{"compound": "PtCuAl", "space_group": "F-43m", "system": "(110) surface, 8.2 Å film", "method": "optB88-vdW", "remark": "doubtful: it includes the strain energy of another functional's geometry", "surface formation energy [J/m²]": 1.3}
{"compound": "W7Mo5", "space_group": "C2/m", "system": "(100) surface, 6.7 Å film", "method": "PBEsol", "surface formation energy [J/m²]": 3.5}
{"compound": "(100) Ca1 Cu1 Mg1 surface", "space_group": "P4/nmm, tetragonal", "system": "t_film = 16.9 Å", "method": "HSE06", "remark": "doubtful: it includes the strain energy of another functional's geometry", "surface formation energy [J/m²]": 0.8}
{"compound": "(110) La1 Mg8 surface", "space_group": "I4/mmm, tetragonal", "system": "t_film = 6.8 Å", "method": "r²SCAN+SOC", "remark": "doubtful: it includes the strain energy of another functional's geometry", "surface formation energy [J/m²]": 0.8}
{"compound": "(100) Cd1 Mg2 Te5 Zn2 surface", "space_group": "I-4m2, tetragonal", "system": "t_film = 4.4 Å", "method": "AM05", "remark": "doubtful: it includes the strain energy of another functional's geometry", "surface formation energy [J/m²]": 0.3}
{"compound": "(010) La3 Ni1 Pt2 Sn2 Zn1 surface", "space_group": "Amm2, orthorhombic", "system": "t_film = 12.9 Å", "method": "PBEsol", "surface formation energy [J/m²]": 1.1}
{"compound": "(100) Mg2 Sn5 surface", "space_group": "P4/mbm, tetragonal", "system": "t_film = 15.6 Å", "method": "HSE06", "remark": "doubtful: it includes the strain energy of another functional's geometry", "surface formation energy [J/m²]": 0.5}
{"compound": "(100) As1 Ga5 P4 surface", "space_group": "I-4m2, tetragonal", "system": "t_film = 3.9 Å", "method": "HSE06", "surface formation energy [J/m²]": 0.6}
{"compound": "(10-10) Cd1 Pb2 Te3 surface", "space_group": "P-3m1, trigonal", "system": "t_film = 11.6 Å", "method": "HSE06", "surface formation energy [J/m²]": 0.3}
{"compound": "tetragonal TlS", "space_group": "I4/mcm", "system": "(100) surface, 7.7 Å film", "method": "SevenNet-l3i5 (machine-learned potential)", "surface formation energy [J/m²]": 0.1}
{"compound": "(100) Be1 Cd3 S4 surface", "space_group": "I-42m, tetragonal", "system": "t_film = 8.4 Å", "method": "r²SCAN", "surface formation energy [J/m²]": 1.2}
{"compound": "(110) Ag2 Mg1 Se4 Te1 surface", "space_group": "Imma, orthorhombic", "system": "t_film = 8.3 Å", "method": "PBEsol", "surface formation energy [J/m²]": 0.3}
{"compound": "(100) Ag1 I1 Te1 surface", "space_group": "C2/m, monoclinic", "system": "t_film = 10.9 Å", "method": "r²SCAN", "surface formation energy [J/m²]": 0.1}
{"compound": "(10-10) Co1 Ge1 Mn1 surface", "space_group": "P63/mmc, hexagonal", "system": "t_film = 3.5 Å", "method": "HISS", "remark": "doubtful: it includes the strain energy of another functional's geometry", "surface formation energy [J/m²]": 1.1}
{"compound": "(10-10) B6 Sc2 Ti1 surface", "space_group": "P6/mmm, hexagonal", "system": "t_film = 9.3 Å", "method": "r²SCAN", "surface formation energy [J/m²]": 3.1}
{"compound": "Ti2N", "space_group": "P-31m", "system": "(10-10) surface, 11.8 Å film", "method": "BEEF-vdW", "remark": "doubtful: it includes the strain energy of another functional's geometry", "surface formation energy [J/m²]": 2.3}
{"compound": "chalcopyrite CuGaTe2", "space_group": "I-42d", "system": "(110) surface, 8.5 Å film", "method": "r²SCAN", "remark": "doubtful: it includes the strain energy of another functional's geometry", "surface formation energy [J/m²]": 0.4}
{"compound": "(001) Ag1 Zn4 surface", "space_group": "Immm, orthorhombic", "system": "t_film = 13.6 Å", "method": "PET-OMat-S (machine-learned potential)", "surface formation energy [J/m²]": 0.9}
{"compound": "(10-11) Ca2 Sr2 Zn3 surface", "space_group": "R-3m, rhombohedral", "system": "t_film = 8.9 Å", "method": "optPBE-vdW", "surface formation energy [J/m²]": 0.6}
{"compound": "(10-10) Cu1 Pb1 Y1 surface", "space_group": "P63mc, hexagonal", "system": "t_film = 7.9 Å", "method": "HSE03", "remark": "doubtful: it includes the strain energy of another functional's geometry", "surface formation energy [J/m²]": 1.3}
{"compound": "(110) Cs2 F6 Ga1 Rb1 surface", "space_group": "Fm-3m, cubic", "system": "t_film = 6.5 Å", "method": "r²SCAN+rVV10+SOC", "remark": "doubtful: it includes the strain energy of another functional's geometry", "surface formation energy [J/m²]": 0.4}
{"compound": "(100) Ag1 Cu9 surface", "space_group": "Cmmm, orthorhombic", "system": "t_film = 7.3 Å", "method": "r²SCAN+SOC", "remark": "doubtful: it includes the strain energy of another functional's geometry", "surface formation energy [J/m²]": 1.6}
{"compound": "Y2ScZr3N6", "space_group": "C2/m", "system": "(010) surface, 4.9 Å film", "method": "HSE06", "remark": "doubtful: it includes the strain energy of another functional's geometry", "surface formation energy [J/m²]": 2.6}
{"compound": "HfZrAuAg", "space_group": "P4mm", "system": "(110) surface, 7.3 Å film", "method": "HSE06", "remark": "doubtful: it includes the strain energy of another functional's geometry", "surface formation energy [J/m²]": 1.7}